First-principles data

1. GaGeRu2 (No. 123): DFT (r2SCAN) mean interband ε″ (800–2500 nm) 6.0
2. As2SrZn2 (No. 62): DFT (r2SCAN) volume per atom 21.9 Å³ per atom
3. UPuO4 (R-3m): r2SCAN+U formation energy from the elements -3.65 eV per atom
4. C3PZr4 (No. 194): DFT (r2SCAN) first-neighbor distance r(Zr–C) 2.30 Å, first-neighbor distance r(Zr–P) 2.67 Å
5. Bi2Cu (No. 12): r2SCAN+rVV10 C_abs/V of a small sphere in water (400–700 nm) 10 μm²/μm³, C_abs/V of a small sphere in water (700–1350 nm) 3.2 μm²/μm³
6. CaIrP (No. 198): DFT (r2SCAN) principal EFG component Vzz at the Ca site 0.33 ×10²¹ V/m², asymmetry parameter η of the Ca EFG tensor 0.00, magnitude of the Ca quadrupole coupling constant 0.323 MHz, Ca NQR frequency ν_NQR (highest line) 0.069 MHz, principal EFG component Vzz at the P site 2.80 ×10²¹ V/m², asymmetry parameter η of the P EFG tensor 0.00
7. BiPd6Zn (No. 123): DFT (r2SCAN) interband ε2 at 0.5 eV 35, interband ε2 at 0.75 eV 36, interband ε2 at 1 eV 41, interband ε2 at 1.25 eV 44, interband ε2 at 1.5 eV 46, interband ε2 at 2 eV 34
8. Ca2MnSe3 (Cmcm): r2SCAN+rVV10 shifted to the HSE06 gap refractive index along the a axis at 589 nm 2.53, b-axis refractive index at 589 nm 2.47, index of refraction along c at a wavelength of 589 nm 2.49
9. AsInSr (No. 156): r2SCAN+rVV10 effective mass of electrons in the (001) plane 0.28 m₀, electron effective mass along [001] 0.38 m₀
10. Cu6GaY2 (No. 164): DFT (r2SCAN) perceptual lightness L* 85, a* coordinate in CIELAB color space 0.00, CIE 1976 b* coordinate 11, CIE 1976 a,b chroma 11
11. Br7Cs3Mn2 (No. 139): r2SCAN+U+rVV10 net spin moment 0.00 μB/atom
12. AlPd15Sn4 (No. 123): DFT (r2SCAN) principal EFG component Vzz at the Al site -0.06 ×10²¹ V/m², asymmetry parameter η of the Al EFG tensor 0.00, magnitude of the Al quadrupole coupling constant 0.198 MHz, Al NQR frequency ν_NQR (highest line) 0.059 MHz